Ni3Cu2Ge (space group Cmmm) | PBEsol | θ_D from elastic constants: 426.8 K
Ru₆GeSi₂ (space group P6̄2m), on the lattice of Pd6GeSi2 | r2SCAN | total magnetic moment per atom: 0.32 Bohr magnetons per atom